PBEsol+DMFT at 600 K predicts that CdMnO2 [P4/mmm] (double counting: following, kelvin: 600) has a magnetic ions' share of the states at the poorer edge of the gap by DMFT, taken as 0 if there is no gap or a wide band sets it of 0.0 %.
PBEsol+DMFT at 600 K gives V4SeS8I4 [P4/nmm] (double counting: following, kelvin: 600) a magnetic ions' share of the states at the poorer edge of the gap by DMFT, taken as 0 if there is no gap or a wide band sets it of 0.0 %.
PBEsol+DMFT at 600 K predicts that perovskite CaCoH3 (double counting: following, kelvin: 600) has a magnetic ions' share of the states at the poorer edge of the gap by DMFT, taken as 0 if there is no gap or a wide band sets it of 0.0 %.
PBEsol+DMFT at 600 K gives Be2MnO3 [Cmc21] (double counting: following, kelvin: 600) a magnetic ions' share of the states at the poorer edge of the gap by DMFT, taken as 0 if there is no gap or a wide band sets it of 0.0 %.
PBEsol+DMFT at 600 K with a fixed double counting predicts that CoPt3 [Pm-3m] (double counting: fixed, kelvin: 600) has a magnetic ions' share of the states at the poorer edge of the gap by DMFT, taken as 0 if there is no gap or a wide band sets it of 0.0 % and a mean lasting moment of the Co atoms by DMFT of 1.7 μB.
PBEsol+DMFT at 600 K with a fixed double counting predicts that Hf2Co7 [Fmmm] (double counting: fixed, kelvin: 600) has a magnetic ions' share of the states at the poorer edge of the gap by DMFT, taken as 0 if there is no gap or a wide band sets it of 0.0 %.
PBEsol+DMFT at 600 K with U = 6.9 eV and a fixed double counting gives Co9Ni7H4 [R3m] (u: 6.9, double counting: fixed, kelvin: 600) a magnetic ions' share of the states at the poorer edge of the gap by DMFT, taken as 0 if there is no gap or a wide band sets it of 0.0 %.
PBEsol+DMFT at 600 K with a fixed double counting predicts that Co4Ni5H [I4/mmm] (double counting: fixed, kelvin: 600) has a magnetic ions' share of the states at the poorer edge of the gap by DMFT, taken as 0 if there is no gap or a wide band sets it of 0.0 % and a mean lasting moment of the Co atoms by DMFT of 1.0 μB.
PBEsol+DMFT at 600 K predicts that AcNiO3 [Pm-3m] (double counting: following, kelvin: 600) has a magnetic ions' share of the states at the poorer edge of the gap by DMFT, taken as 0 if there is no gap or a wide band sets it of 0.0 %.
PBEsol+DMFT at 600 K with a fixed double counting predicts that FeCoIr2 [Pmma] (double counting: fixed, kelvin: 600) has a magnetic ions' share of the states at the poorer edge of the gap by DMFT, taken as 0 if there is no gap or a wide band sets it of 0.0 %.
PBEsol+DMFT at 600 K predicts that MnCr2O4 [Fd-3m] (double counting: following, kelvin: 600) has a magnetic ions' share of the states at the poorer edge of the gap by DMFT, taken as 0 if there is no gap or a wide band sets it of 77 % and a mean lasting moment of the Mn atoms by DMFT of 4.8 μB.
PBEsol+DMFT at 600 K with a fixed double counting predicts that KCo2Te2 [I4/mmm] (double counting: fixed, kelvin: 600) has a magnetic ions' share of the states at the poorer edge of the gap by DMFT, taken as 0 if there is no gap or a wide band sets it of 0.0 %.
PBEsol+DMFT at 600 K with U = 5.8 eV predicts that MnVO3 [R-3] (u: 5.8, double counting: following, kelvin: 600) has a magnetic ions' share of the states at the poorer edge of the gap by DMFT, taken as 0 if there is no gap or a wide band sets it of 0.0 %.
PBEsol+DMFT at 600 K predicts that MnSbF8 [C2] (double counting: following, kelvin: 600) has a magnetic ions' share of the states at the poorer edge of the gap by DMFT, taken as 0 if there is no gap or a wide band sets it of 54 %.
PBEsol+DMFT at 600 K with a fixed double counting gives NaV2O4 [C2/m] (double counting: fixed, kelvin: 600) a magnetic ions' share of the states at the poorer edge of the gap by DMFT, taken as 0 if there is no gap or a wide band sets it of 0.0 %.
PBEsol+DMFT at 600 K gives Li3Cr4O8 [R-3m] a magnetic ions' share of the states at the poorer edge of the gap by DMFT, taken as 0 if there is no gap or a wide band sets it of 38 % and a mean lasting moment of the Cr atoms by DMFT of 2.7 μB.
PBEsol+DMFT at 600 K gives KCoO2 [I-42d] (double counting: following, kelvin: 600) a magnetic ions' share of the states at the poorer edge of the gap by DMFT, taken as 0 if there is no gap or a wide band sets it of 79 %.
PBEsol+DMFT at 600 K predicts that LuCrO3 [Pnma] (double counting: following, kelvin: 600) has a magnetic ions' share of the states at the poorer edge of the gap by DMFT, taken as 0 if there is no gap or a wide band sets it of 74 %.
PBEsol+DMFT at 600 K with U = 6.4 eV gives tetragonal MnV2O4 [I41/a] (u: 6.4, double counting: following, kelvin: 600) a magnetic ions' share of the states at the poorer edge of the gap by DMFT, taken as 0 if there is no gap or a wide band sets it of 85 %.
PBEsol+DMFT at 1200 K predicts that Na3Co2SbO6 [C2/m] (double counting: following, kelvin: 1200) has a magnetic ions' share of the states at the poorer edge of the gap by DMFT, taken as 0 if there is no gap or a wide band sets it of 0.0 %.
PBEsol+DMFT at 600 K with J = 0.1 eV predicts that Na3CrO4 [I-42m] (j: 0.1, double counting: following, kelvin: 600) has a magnetic ions' share of the states at the poorer edge of the gap by DMFT, taken as 0 if there is no gap or a wide band sets it of 0.0 %.
PBEsol+DMFT at 600 K with a fixed double counting predicts that Ru2FeSn [Fm-3m] (double counting: fixed, kelvin: 600) has a magnetic ions' share of the states at the poorer edge of the gap by DMFT, taken as 0 if there is no gap or a wide band sets it of 0.0 %.
PBEsol+DMFT at 600 K gives MnF3 [I4/mcm] (double counting: following, kelvin: 600) a magnetic ions' share of the states at the poorer edge of the gap by DMFT, taken as 0 if there is no gap or a wide band sets it of 79 %.
PBEsol+DMFT at 600 K with a fixed double counting predicts that Fe3Ir3Ga2 [I-42d] has a magnetic ions' share of the states at the poorer edge of the gap by DMFT, taken as 0 if there is no gap or a wide band sets it of 0.0 % and a mean lasting moment of the Fe atoms by DMFT of 2.4 μB.